First-principles data

(111) face of bare silver, ordered monolayer of the alcohol C8H18O (R-OH → RO* + ½ H2, R = octyl), surface density 4.63 molecules per nm², 1 in each cell; BEEF-vdW on rev-vdW-DF2 geometries (remark: this kind of calculation missed its lab check; such changes were mostly too negative); change in work function on coating -0.67 eV
bare RuAl(110), ordered monolayer of the sulfonic acid C4H10O3S (R-SO3H → RSO3* + ½ H2, R = butyl), 3.99 molecules per nm², 1 per cell; rev-vdW-DF2 (remark: this kind of calculation missed its lab check; r2SCAN+rVV10's magnetism here may be an artefact; such changes were mostly too negative); change in work function on coating -0.66 eV
bare AlN(10-10), ordered monolayer of the phosphonic acid C11H25O3P (R-PO(OH)2 → RPO3H* + H*, R = undecyl, H* on a surface anion), 2.59 molecules per nm², 2 per cell; rev-vdW-DF2 (remark: this kind of calculation missed its lab check; such changes were mostly too negative; protons moved, so the layer isn't quite the equation's product); change in work function on coating (the step in the vacuum level, with no band bending) 1.63 eV
adsorbate-free TiN(100), ordered monolayer of the carboxylic acid C12H24O3 (R-COOH → RCOO* + ½ H2, R = 11-hydroxyundecyl), surface density 3.74 molecules per nm², 1 in each cell; rev-vdW-DF2 (remark: this kind of calculation missed its lab check; such changes were mostly too negative); change in work function on coating 0.61 eV
(111) face of bare rhodium, ordered monolayer of the thiol C6H6S (R-SH → RS* + ½ H2, R = phenyl), surface density 3.22 molecules per nm², 1 in each cell; rev-vdW-DF2 (remark: this kind of calculation missed its lab check; such changes were mostly too negative); change in work function on coating -1.58 eV
bare Ta(110), ordered monolayer of the sulfonic acid C6H6O3S (R-SO3H → RSO3* + ½ H2, R = phenyl), 3.72 molecules per nm², 2 per cell; BEEF-vdW on rev-vdW-DF2 geometries (remark: this kind of calculation missed its lab check; such changes were mostly too negative; a ring has leant over, and binds through its carbons); change in work function on coating 0.03 eV